Crystal  System  Method  Remark  Result
Ge_2O≡Ge• dangling bond with added SH, near the HfO2/Ge(001) interface  bottom interface Ge(001)/HfO2, no. 2, 0.3 Å on the Ge side  HSE06  one site in one model; one charge is only metastable; a lower structure may be missing; a nearby site is lower; a lower state of another sort isn't counted; this method missed its lab check  transition level above valence band of Ge (+1/0) -0.48 eV
V_O + H near the GeO2/Ge(001) interface  at a depth of 0.4 Å in amorphous GeO2 from interface 1  HISS  one site in one model; one charge is only metastable; the passivant doesn't stay bonded at the defect; the same calculation in HSE06 missed its lab check  transition level above valence band of Ge (+3/+2) -0.32 eV; transition level above valence band of Ge (+3/+1) -0.88 eV; transition level above valence band of Ge (+2/+1) -1.44 eV